## gallium(III) telluride (Ga2Te3) [Cc, No. 9]
Boltzmann equation in r2SCAN results
Wigner coherence term as a fraction of the total lattice thermal conductivity at 300 K (r2SCAN, Boltzmann transport): 1.81 %
ratio of the largest to the smallest principal lattice thermal conductivity at 300 K calculated with r2SCAN: 1.43
κ_lat along the lowest-conductivity axis (T = 300 K, r²SCAN): 2.67 W/(m K)
mode-averaged phonon linewidth normalized by frequency at 300 K with the r2SCAN meta-GGA: 1.1 %
isotropic average of the lattice thermal conductivity tensor at 300 K (Boltzmann transport, r2SCAN meta-GGA): 3.26 W/(m K)
expt.: Ga2Te3 (defect zinc blende, F-43m): thermal conductivity = 0.469 W/(m K) (lattice part)

## Sr6YGa(BO3)6 [R-3]
Boltzmann equation in r2SCAN results
Wigner coherence term as a fraction of the total lattice thermal conductivity at 300 K (r2SCAN, Boltzmann transport): 18.85 %
max-to-min anisotropy ratio of the phonon thermal conductivity at 300 K from r²SCAN BTE calculations: 1.13
lattice thermal conductivity along the least conductive direction at 300 K (BTE, r2SCAN): 2.10 W/(m K)
mean ratio of phonon line width to phonon frequency at 300 K (DFT-BTE, r2SCAN): 2.51 %
r2SCAN direction-averaged lattice thermal conductivity κ_L at 300 K: 2.19 W/(m K)

## Sc3GaO6 [R-3, No. 148]
Boltzmann equation in r2SCAN results
Wigner coherence term as a fraction of the total lattice thermal conductivity at 300 K (r2SCAN, Boltzmann transport): 6.36 %
max-to-min anisotropy ratio of the phonon thermal conductivity at 300 K from r²SCAN BTE calculations: 1.09
lattice thermal conductivity along the least conductive direction at 300 K (BTE, r2SCAN): 12.03 W/(m K)
mean ratio of phonon line width to phonon frequency at 300 K (DFT-BTE, r2SCAN): 1.53 %
r2SCAN direction-averaged lattice thermal conductivity κ_L at 300 K: 12.7 W/(m K)

## CsPrMnTe3 [Cmcm, No. 63]
Boltzmann equation in r2SCAN+rVV10 results
Wigner coherence term as a fraction of the total lattice thermal conductivity at 300 K (r2SCAN, Boltzmann transport): 7.41 %
mean ratio of phonon line width to phonon frequency at 300 K (DFT-BTE, r2SCAN): 2.21 %